Q: What does r²SCAN+rVV10 give for RhSeBr (No. 11)?
A: The valence-band hole effective mass at an angle of 17° to the reciprocal axis c* is 0.74 mₑ, the b-axis hole mass m$_h$,b is 2.1 mₑ and the m$_h$* (17° from a) is 2.2 mₑ.

Q: What does DFT (r2SCAN) give for Tl4PuO5 (I4/m)?
A: The m$_h$* (ab plane) is 3.2 mₑ and the c-axis hole mass m$_h$,c is 7.4 mₑ.

Q: What does r²SCAN+rVV10 give for ScZnRbSe$_3$ (No. 63)?
A: The hole mass along the a-axis is 0.23 mₑ, the c-axis hole mass m$_h$,c is 1.2 mₑ and the b-axis hole mass m$_h$,b is 4.2 mₑ.

Q: What does r²SCAN+rVV10 give for PuCsP$_2$S$_7$ (No. 14)?
A: The c-axis hole mass m$_h$,c is 31 mₑ.

Task: estimate the r²SCAN+rVV10 result for CaSr$_8$P$_6$ (No. 148).
Answer: m$_h$* (ab plane) 1.6 mₑ and c-axis hole mass m$_h$,c 0.22 mₑ

Task: estimate the r²SCAN+rVV10 result for C₇H₅AgN₂ (P2₁/c).
Answer: effective hole mass m$_h$ along the reciprocal axis a* 1.1 mₑ, b-axis hole mass m$_h$,b 1.8 mₑ and c-axis hole mass m$_h$,c 6.8 mₑ

Q: What does r²SCAN+rVV10 give for YLiRbCl$_5$ (No. 15)?
A: The b-axis hole mass m$_h$,b is 5.0 mₑ, the hole effective mass m$_h$* at 3° from the (100) normal is 5.7 mₑ and the m* of holes at 3° from the c-axis is 19 mₑ.

Q: What does r²SCAN+U give for IrFeKO$_6$ (No. 5)?
A: The hole mass along the a-axis is 3.4 mₑ and the b-axis hole mass m$_h$,b is 9.0 mₑ.